| Crystal | Space group | Case | Theory | Remark | Result |
|---|---|---|---|---|---|
| Ti2Ir5Rh | I4/mmm | - | optPBE-vdW | - | mean atomic volume 14.7 Å³/atom |
| mazorite (Ba3P2O8) | - | substitutional As on the P site (As_P), site fraction 1/8 | r2SCAN meta-GGA | doubtful: two programs disagree under PBEsol | average bond length at the dopant site (4 nearest neighbors) 1.690 Å |
| Sr2CuOsO6 | I4/m | (100) facet, 5.3 Å slab | r²SCAN+D3(BJ)-ATM | - | CBM depth below vacuum 3.91 eV |
| Zr4AuSnC2 | P-6m2 | Zn substituting for Au, 1 in 4 | PET-OMat-S (machine-learned potential) | - | ΔE_sub 0.45 eV |
| Rb2KNbO4 | I-42m | neutral H interstitial (H_i), 32 atoms per supercell, pure elements as reference | GGA-PBEsol | - | defect formation enthalpy ΔHf 1.19 eV |
| Ca3PtAl3Sn2 | P-62m | - | HISS+SOC | - | D(E) averaged from about 0.2 eV below to about 0.2 eV above EF 0.321 states/eV per atom |
| CuAsF5 | C2/c | - | r²SCAN+D4 | not the ground state | magnetic moment per atom 0.14 μB per atom |
| Zr2RuPd | P4/mmm | (110) facet, 6.8 Å slab | HSE06 hybrid DFT | doubtful: it includes the strain energy of another functional's geometry | surface energy per unit area 1.61 J m⁻² |